Ba4CaZn (space group P4/mmm) was studied in DFT-LDA (remark: doubtful: it includes the strain energy of another functional's geometry), where its formation energy equals 0.01 eV per atom.
A Cd-for-Al substitution in 211 MAX phase Nb2AlC (1 in 8) was studied in BEEF-vdW (remark: doubtful: it includes the strain energy of another functional's geometry), where its substitution energy equals 1.22 eV.